First-principles data

Formula; Symmetry; System; Functional; Computed bandgap [eV]
orthorhombic CrTa₂N₃; Immm, no. 71; -; DFT-PBE; 0.0
monoclinic In₂GeSiO₇; Cm, no. 8; (001) biaxial strain, ε = +1.5%; SCAN; 2.9
rhombohedral CdPbSeTe; R3m, no. 160; at a pressure of 3 GPa; DFT-r2SCAN; 0.2
MoSSe; -; two-dimensional structure; DFT (LDA); 1.7